[HISS] tetragonal GeS₂ in No. 122: softest optical mode frequency at q = 0 (negative if unstable) = 103.4 cm^-1
[DFT (PBEsol)] stannite Cu₂CdSnS₄: formation energy = -0.45 eV atom⁻¹
[r2SCAN+D3(BJ)-ATM] Cu2InAlS4 in I-42m (remark: without LO-TO splitting): top zone-centre optical mode = 459 cm^-1
[DFT (r2SCAN)] Sr2CuZn in R3m, +3.6% uniaxial strain along [11-20], other dimensions held: D(E) averaged from about 0.2 eV below to about 0.2 eV above E_F = 0.682 states/eV per atom, mean Fermi speed = 5.164 10⁵ m/s, total energy per atom referenced to zero strain = 5.116 meV atom⁻¹, uniaxial stress (tension positive) = 1.364 GPa